Computed values

With r2SCAN+rVV10, we obtain for PbZnF6 in R-3 an average electron effective mass of 0.65 m₀.
Calculations on Si: the Si(001) surface with 1 B, 2 Cl and 2 H added, structure 411cba with PBEsol yield an E − E_initial of -0.31 eV.